First-principles data

When monoclinic K₂NpS₃ in C2/m is calculated with r²SCAN+rVV10, the sizes of spin moments (with spin-orbit coupling, Np) is 2.79 μB.

We ran r²SCAN+U+rVV10 on orthorhombic CoICl in Pna2₁ and found that its sizes of spin moments (with spin-orbit coupling, Co) is 2.54 μB.

When tetragonal Ra₂AmS₆ in P4₂/nmc is calculated with r²SCAN+rVV10, the sizes of spin moments (with spin-orbit coupling, Am) is 5.33 μB and the net spin moment (with spin-orbit coupling) is 4.85 μB per formula unit.

We ran DFT (r2SCAN) on monoclinic KYbP₂O₇ in P2₁/c and found that its sizes of spin moments (with spin-orbit coupling, Yb) is 0.87 μB and its net spin moment (with spin-orbit coupling) is 0.92 μB per formula unit.

We ran DFT (r2SCAN) on tetragonal Ta₂NbCr in P4/mmm and found that its sizes of spin moments (with spin-orbit coupling, Cr) is 0.76 μB.

We ran DFT (r2SCAN) on tetragonal TaCo₂Pd in P4/mmm and found that its sizes of spin moments (with spin-orbit coupling, Ta) is 0.29 μB, its sizes of spin moments (with spin-orbit coupling, Co) is 0.78 μB and its net spin moment (with spin-orbit coupling) is 0.91 μB per formula unit.

We ran r²SCAN+rVV10 on monoclinic Na₂BaPuCl₈ in P2/m and found that its sizes of spin moments (with spin-orbit coupling, Pu) is 3.79 μB and its net spin moment (with spin-orbit coupling) is 3.85 μB per formula unit.

When MnIrGa in P-62m is calculated with DFT (r2SCAN), the sizes of spin moments (with spin-orbit coupling, Mn) is 3.79 μB.

When monoclinic K₃Pa₂UN₆ in C2/m is calculated with DFT (r2SCAN), the sizes of spin moments (with spin-orbit coupling, U) is 0.83 μB.

We ran DFT (r2SCAN) on LaGdIr2P2O2 in P4mm and found that its sizes of spin moments (with spin-orbit coupling, Gd) is 6.82 μB.

We ran r²SCAN+U on BiCoPaO5 in C2/c and found that its sizes of spin moments (with spin-orbit coupling, Co) is 2.47 μB.

When Ba3Ir4Zn2 in C2/m is calculated with DFT (r2SCAN), the sizes of spin moments (with spin-orbit coupling, Ir) is 0.21 μB and the net spin moment (with spin-orbit coupling) is 0.81 μB per formula unit.

We ran r²SCAN+U+rVV10 on rhombohedral Mg₃VI₈ in R3̄m and found that its sizes of spin moments (with spin-orbit coupling, V) is 2.70 μB.

We ran DFT (r2SCAN) on TiTaZn4 in F-43m and found that its sizes of spin moments (with spin-orbit coupling, Ti) is 0.76 μB and its sizes of spin moments (with spin-orbit coupling, Ta) is 0.47 μB.

When ScHfZrIn in P4/nmm is calculated with DFT (r2SCAN), the sizes of spin moments (with spin-orbit coupling, Sc) is 0.16 μB.

We ran r²SCAN+U+rVV10 on triclinic TlMnPdCl₆ in P1 and found that its sizes of spin moments (with spin-orbit coupling, Mn) is 3.71 μB and its net spin moment (with spin-orbit coupling) is 4.00 μB per formula unit.